DFT results

ZrN [Fm-3m], titanium-for-zirconium substitution, Δμi ≤ 0 and vacancy E_f ≥ 0 as the only bounds on the rich limits, no limits from other compounds; RPBE on r²SCAN geometries (remark: not checked against measurements); solution energy (Zr-rich, Ti from bulk Ti) -0.04 eV; solution energy (N-rich, Ti from bulk Ti) -2.01 eV
amorphous SiO2 with 4.1 OH/nm², reaction O-[C4H12NSi]* + MoF6 → O-MoF5* + [C4H12NSi]F at a full inhibitor layer of bis(dimethylamino)dimethylsilane (bound by SiMe2(NMe2)2 + H* → SiC4H12N* + C2H7N; 2.1 per nm²), less one molecule per cell,, 1.45 nm² surface unit cell, gas-phase pressure of 10 Pa; transition-state theory on optB88-vdW//r²SCAN+rVV10 (remark: not checked against measurements; its electronic state is in doubt; one patch of a glass that a learned potential made; the reference layer relaxed to a lower form; the slab has a lower form; with estimated vibrations); log10 of the net rate per site in s⁻¹, ignoring competing reactions (250 °C) -14.4; log10 of the net rate per site in s⁻¹, ignoring competing reactions (400 °C) -11.1; log10 of the net rate per site in s⁻¹, ignoring competing reactions (550 °C) -8.9
GaP, phosphorus vacancy defect, charge -2, spin 1/2, about C2 symmetry, nucleus: Ga with 3 P at 2.41 to 2.57 Å and 1 Ga at 2.84 Å, with the most spin, mean of 2 alike; PBEsol on HSE06 geometries (remark: this charge is never the stable one); net spin on the atom (in its Voronoi cell) 0.140 electrons
amorphous Al2O3 with 7.2 OH per nm², F atom (bonded to Cl; one of 2 alike) of intact adsorbed ClF3, coverage 0.90 per nm²; PBEsol ΔSCF on r²SCAN+rVV10 geometries (remark: not checked against measurements; one small patch, and a learned potential made the glass; the surface is metastable, as it has a lower form; at best metastable, as a reacted form is lower; less sure, as electrons probably drifted into a level that the hole pulls down); core-level F 1s binding-energy shift (relative to F bonded to Cl in gaseous ClF3, 1.71 Å from its heavy neighbour) -1.78 eV